First-principles data

Compound, Symmetry, System, Theory, Remark, Result, expt.
Sr2YRuO6, "R-3, #148", -, MACE-MPA-0 (machine-learned potential), -, E_form -2.58 eV atom⁻¹, -
Sn2Pb2Se3Te, "P4/mmm, #123", -, DFT (LDA), -, E_form -0.38 eV atom⁻¹, -
AuAg2PdIn, "R3m, #160", -3.6% (0001) biaxial strain, DFT (r2SCAN), -, density of states within about 0.2 eV of the Fermi energy 0.287 states/eV per atom; strain energy 17.80 meV/atom; mean in-plane stress σ_∥ (positive = tensile) -5.282 GPa, -
ScCo6InN2, "P4/mmm, #123", -1% (001) biaxial strain, DFT-PBEsol, -, volume per atom 10.7 Å³/atom, -
ordered Ge0.5Si2.5N4, "I-4, #82", +3% (001) biaxial strain, DFT-PBEsol, -, strain energy 18.72 meV/atom; mean in-plane stress σ_∥ (positive = tensile) 10.25 GPa, -
Cd2ZnTe3, "I-4m2, #119", -2% (001) biaxial strain, MACE-MPA-0 (machine-learned potential), -, volume per atom 33.8 Å³/atom, -
Rb2Pd3S4, "Fddd, #70", -, MACE-MPA-0 (machine-learned potential), -, E_form -0.74 eV atom⁻¹, -
realgar (AsS), "P21/c, #14", under +3.6% shear between [010] and [001], PBE0@PBE, -, calculated smallest valence-to-conduction band gap at the same k-point 3.195 eV, -
PbSn3O4, -, sheet, DFT-PBE, doubtful, ionization potential 4.66 eV, -
NaMgHBr2, "P2/m, #10", -, SevenNet-0+D3(BJ) (machine-learned potential), without LO-TO splitting, top zone-centre optical mode 1848 cm⁻¹, -
Pt3CoAl4, "R3, #146", -, DFT-PBEsol, -, density of states within about 0.2 eV of the Fermi energy 0.587 states/eV per atom, -
MgZn5O6, "P-4m2, #115", under uniaxial strain of +1.5% in the [100] direction, WC, -, calculated energy gap 0.86 eV, -
1T-SnSe2, P-3m1, +1% uniaxial strain along [11-20], DFT (LDA), -, strain energy 0.679 meV/atom; uniaxial stress (tension positive) 0.881 GPa, -
BaGeZr2O6, Pmm2, -, SevenNet-l3i5 (machine-learned potential), -, wavenumber of the lowest-lying optical phonon at the Brillouin zone centre (negative if imaginary) -185.9 cm⁻¹, -
Ni2AsBr, "P-6m2, #187", -, hybrid DFT (HSE06), -, calculated energy gap 0.00 eV, -
Ta3Nb2VN6, "Pm, #6", -, PET-OMat-S (machine-learned potential), -, shear modulus (VRH average) 216.7 GPa; Young's modulus (Voigt–Reuss–Hill average) 533.0 GPa, -
SnSi3Ge4, Cm, -0.8% biaxial strain in the (001) plane, DFT (r2SCAN), -, volume per atom 22.8 Å³/atom, -
hcp Pd, -, -2% (10-10) biaxial strain, DFT-PBEsol, -, lattice parameter c 4.468 Å; mass per unit volume 12.26 g cm⁻³; nearest-neighbor distance averaged over all atoms 2.665 Å; smallest first-neighbour distance of palladium 2.665 Å; maximum distance from Pd to its first-shell neighbors 2.763 Å; ε_⊥ (normal to the (10-10) plane) 2.763 %, "unstrained Pd (cubic, Fm-3m): density 12 g/cm³ (293 K)"
InNaO, "P4/mmm, #123", -1.5% (001) biaxial strain, CHGNet 0.3.0 (machine-learned potential), -, volume per atom 17.1 Å³/atom, -
HfTaN2, "P-6m2, #187", at 2 gigapascals, DFT-PBEsol, -, relative volume change -0.612 %, -
In3La3TlGa2, P-6, -, DFT-PBE, -, E_form -0.51 eV atom⁻¹, -
wurtzite BAs, "P63mc, #186", -2% (0001) biaxial strain, CHGNet 0.3.0 (machine-learned potential), -, strain energy 8.272 meV/atom; mean in-plane stress σ_∥ (positive = tensile) -4.509 GPa, -
ordered Sn0.75Ge0.25Te, "Pm-3m, #221", -, DFT-PBE, -, E_form -0.21 eV atom⁻¹, -
PbTiO3, "Amm2, #38", same cell size and shape as BaTiO3, rSCAN, -, calculated smallest valence-to-conduction band gap at the same k-point 2.688 eV, -
ordered AlAs0.5Sb0.5, "P-4m2, #115", -, DFT (LDA), -, volume per atom 25.3 Å³/atom, -
MnFePt3Ni3, "P-4m2, #115", -, PET-OMat-S (machine-learned potential), -, bulk modulus K 179 GPa, -
LuNi5, P6/mmm, -, DFT-PBE, -, magnetic moment per atom 0.26 μB per atom, -
Sr2ZrHfO6, "I4/m, #87", -, RPBE, doubtful: it includes the strain energy of another functional's geometry, E_form -3.13 eV atom⁻¹, -
CuPt-ordered GaP0.5As0.5, -, "(0001) in-plane biaxial strain of +2.25%, no out-of-plane cell relaxation", PET-MAD-S 1.6 (machine-learned potential), -, wavenumber of the lowest-lying optical phonon at the Brillouin zone centre (negative if imaginary) 71.96 cm⁻¹, -
LaFe3B4O12, R32, -0.75% biaxial strain in the (0001) plane, DFT (r2SCAN), not the ground state; doubtful, m_h* (harmonic average over directions) 2.516 m_0, -
cubic SrSnO3, -, -, HSE06@PBE, -, calculated energy gap 3.13 eV, "SrSnO3 (perovskite, Pnma): optical gap 4.06 eV"
CaF2-type NiSi2, -, -, DFT (LDA), -, density of states within about 0.2 eV of the Fermi energy 0.293 states/eV per atom; Fermi velocity averaged over the Fermi surface 6.700 10⁵ m/s; shear modulus (VRH average) 54.33 GPa; Young's modulus (Voigt–Reuss–Hill average) 146.8 GPa; single-crystal elastic constant C11 206.4 GPa; single-crystal elastic constant C12 143.6 GPa, -